Simulation summary

| Formula | Symmetry | Case | Method | Remark | Formation energy from the elements [eV/atom] |
|---|---|---|---|---|---|
| In2GaAl4P7 | Imm2 | - | DFT-PBE | - | -0.47 |
| GeBiSbTe4 | I-4m2 | - | DFT-PBEsol | - | -0.02 |
| Sr2TaSnO6 | P4/mmm | - | DFT (LDA) | - | -2.89 |
| PbCdS2 | Cm | - | vdW-DF-cx | - | -0.63 |
| Co6AsP | C2 | - | PET-OMat-S (machine-learned potential) | - | -0.18 |
| W2SSe3 | P-3m1 | P-3m1 ordering, 20% unlike pairs | DFT (LDA) | doubtful: it includes the strain energy of another functional's geometry | -0.65 |
| TaWC2 | Fd-3m | - | DFT-PBE | - | -0.21 |
| CaPbAl4Te8 | P422 | - | DFT-PBEsol | doubtful: it includes the strain energy of another functional's geometry | -0.56 |
| PbZnSe2 | R-3m | - | rev-vdW-DF2 | - | -0.44 |
| Mg2Zn2S3Se | P3m1 | - | DFT (LDA) | doubtful: it includes the strain energy of another functional's geometry | -1.12 |
| Cr2Pd3C | P4332 | - | DFT-PBE | - | 0.27 |
| BaVI6O18 | P1 | - | PBE+U | - | -1.24 |